Calculated properties

BiMg₄KSb₂ (R3̄m, no. 166); HSE06; computed minimum vertical gap between the valence and conduction bands 0.97 eV